Simulation summary

## FeAg7O2 in R-3m, rhombohedral
r²SCAN results
D_calc: 9.13 g cm⁻³
E_hull (compound itself excluded from the hull): 19 meV atom⁻¹
atomization energy per atom: 3.47 eV per atom
total DOS at the Fermi energy: 0.26 per eV per atom

## ammonia gallane in Pmn21, orthorhombic
r²SCAN results
D_calc: 1.65 g cm⁻³
E_hull (compound itself excluded from the hull): 7 meV atom⁻¹
atomization energy per atom: 2.87 eV per atom

## rubidium auride in Pm-3m, cubic
r²SCAN results
D_calc: 6.82 g cm⁻³
E_hull (compound itself excluded from the hull): -19 meV atom⁻¹
atomization energy per atom: 2.39 eV per atom
observed: density 6.78 g/cm³ (CsCl type)

## RbLiSb2O6 in P63/mcm
r2SCAN+rVV10 results
D_calc: 4.56 g cm⁻³
atomization energy per atom: 4.36 eV per atom

## cubic double perovskite Cs2BiInCl6
r²SCAN results
D_calc: 3.67 g cm⁻³
E_hull (compound itself excluded from the hull): 85 meV atom⁻¹
atomization energy per atom: 3.01 eV per atom

## EuCo2As2 in I4/mmm, tetragonal
r²SCAN results
D_calc: 8.29 g cm⁻³
E_hull (compound itself excluded from the hull): -36 meV atom⁻¹
atomization energy per atom: 4.13 eV per atom
total DOS at the Fermi energy: 0.52 per eV per atom

## NaLaSb2 in P-62m, hexagonal
r2SCAN+rVV10 results
D_calc: 4.96 g cm⁻³
E_hull (compound itself excluded from the hull): 113 meV atom⁻¹
atomization energy per atom: 3.60 eV per atom

## MgUHf2N4 in I4/mmm, tetragonal
r²SCAN results
D_calc: 11.54 g cm⁻³
atomization energy per atom: 6.47 eV per atom
total DOS at the Fermi energy: 0.292 per eV per atom

## silver metavanadate in Pbcm, orthorhombic
GGA-PBE results
D_calc: 4.86 g cm⁻³
E_hull (compound itself excluded from the hull): 43 meV atom⁻¹
atomization energy per atom: 5.11 eV per atom
observed: AgVO3 (orthorhombic): density 5200 kg/m³

## MgMn3N in Pm-3m
r²SCAN results
D_calc: 5.20 g cm⁻³
atomization energy per atom: 3.52 eV per atom
total DOS at the Fermi energy: 0.575 per eV per atom

## Ra2CrF6 in I4/mmm, tetragonal
r2SCAN+U results
D_calc: 6.94 g cm⁻³

## Mn3SeS2 in Imm2, orthorhombic
r²SCAN results
D_calc: 3.80 g cm⁻³
E_hull (compound itself excluded from the hull): 5 meV atom⁻¹
atomization energy per atom: 4.08 eV per atom

## silver(II) sulfate in C2/c, monoclinic
r²SCAN results
D_calc: 4.17 g cm⁻³
E_hull (compound itself excluded from the hull): 44 meV atom⁻¹
atomization energy per atom: 3.83 eV per atom

## NaBeAs in P63/mmc, hexagonal
r²SCAN results
D_calc: 3.17 g cm⁻³
E_hull (compound itself excluded from the hull): -112 meV atom⁻¹
atomization energy per atom: 3.12 eV per atom
observed: density 3.16 g/cm³ (Ni2In type, directly measured density)

## AlRhTe in P-3m1, no spin
r2SCAN+rVV10 results
D_calc: 6.48 g cm⁻³
atomization energy per atom: 4.34 eV per atom
total DOS at the Fermi energy: 0.883 per eV per atom

## CaPbTeO6 in P42nm, tetragonal
r²SCAN results
D_calc: 6.52 g cm⁻³
E_hull (compound itself excluded from the hull): 47 meV atom⁻¹
atomization energy per atom: 4.27 eV per atom